Calculated properties

Compound, Symmetry, System, Theory, Result
Al4Cd4CaSrN8, "P1, triclinic", same cell size and shape as SrCaMg4Al4N8, PBEsol, average nearest-neighbour interatomic distance 1.975 Å; mean Cd-site bond distance (CN = 4) 2.220 Å
Ga5In2P6Sb, "R3m, rhombohedral", same cell size and shape as In2Ga5As6Sb, r²SCAN, average nearest-neighbour interatomic distance 2.467 Å; mean P-site bond distance (CN = 4) 2.517 Å
Co2RhMgC, "P4/mmm, tetragonal", "(001) biaxial strain, ε_∥ = +2.25%, ε_⊥ = 0", PBEsol, average nearest-neighbour interatomic distance 2.092 Å; distance from carbon to the closest atom in its first coordination shell 1.917 Å; maximum first-shell C–neighbour separation r_max 2.001 Å
NiCo4Ir3, "P4mm, tetragonal", same cell size and shape as Ir3Co4Pt, PBEsol, average nearest-neighbour interatomic distance 2.553 Å; mean Ni-site bond distance (CN = 12) 2.632 Å
In2CdSc, "P4/mmm, tetragonal", same cell size and shape as ScZnIn2, r²SCAN, average nearest-neighbour interatomic distance 3.054 Å; mean Cd-site bond distance (CN = 12) 3.063 Å
CoPtGeSi, Pmc21, +3.6% shear strain between [001] and [100], r²SCAN, average nearest-neighbour interatomic distance 2.338 Å; distance from cobalt to the closest atom in its first coordination shell 2.295 Å; maximum first-shell Co–neighbour separation r_max 2.925 Å
Ir8ReMn, "P4/m, tetragonal", 120° spin spiral, PBEsol, average nearest-neighbour interatomic distance 2.674 Å
Mn2TiTe6, "C2/m, monoclinic", sheared by +1.5% between the [010] and [001] axes, rev-vdW-DF2, average nearest-neighbour interatomic distance 2.661 Å; distance from tellurium to the closest atom in its first coordination shell 2.648 Å; maximum first-shell Te–neighbour separation r_max 2.768 Å